Task: estimate the PET-OMat-S (machine-learned potential) result for HfTiSiGe (space group Pmmm, #47).
Answer: mixing energy relative to Ti2SiGe and Hf2SiGe in the Pmmm structure 30.61 meV atom⁻¹